Simulation summary

N3≡Ga• dangling bond near the SiO2/GaN polar-face interfaces, 0.7 Å into the GaN from interface 1, the Ga face, (0001), of GaN against SiO2, total charge 0, reaction: Ga• + H2S → Ga-SH + H by HISS (remark: one path at one site in one model; the dangling bond's spin starts on another atom; a route with other bond changes is lower; the released atom ends up bonded, not free; not checked against measurements) → ΔE_TS vs. DB⁰ + H2S(g) 1.97 eV